compound & space group & system & theory & remark & result \\
\hline
copper thallium gallium selenide (Cu₂TlGaSe₄) & I4̄2m, no. 121 & - & DFT-LDA & - & lowest ω_opt(Γ) (< 0 if imaginary) 50.05 1/cm \\
ordered Rb₀.₈K₀.₂H & R3̄m, no. 166 & (0001) plane strained biaxially by -2% & HSE & - & calculated electronic band gap 3.90 eV \\
Sn₂Si₂CGe₃ & Amm2, no. 38 & - & GGA-PBEsol & - & shear modulus (VRH average) 40.59 GPa; VRH-averaged elastic modulus E 102.9 GPa; ω_max(Γ) of the simulation cell 531.5 1/cm; ν_H 0.268; empirically estimated Vickers hardness 6.129 GPa; longitudinal sound velocity v_l (polycrystalline) 5.052 km s⁻¹ \\
V₂Fe intermetallic & P3̄m1, no. 164 & - & DFT-LDA & - & mean density of states in a window of roughly ±0.2 eV centred on E_F 0.616 states/eV per atom \\
BaAg₂SiS₂Te₂ & C2, no. 5 & (001) plane strained biaxially by +1.6% & HSE & - & volume 28.7 Å3/atom \\
CuSnBi intermetallic & P6₃mc, no. 186 & - & optB88-vdW & - & mean density of states in a window of roughly ±0.2 eV centred on E_F 0.426 states/eV per atom \\
chalcopyrite AgTlSe₂ & I4̄2d, no. 122 & (100) plane strained biaxially by -0.75% & PET-OMAD-S (machine-learned potential) & without LO-TO splitting & highest optical phonon frequency at Γ 178 1/cm \\
Eu₂O₂Se & P3̄m1, no. 164 & - & HSE & - & volume 18.2 Å3/atom \\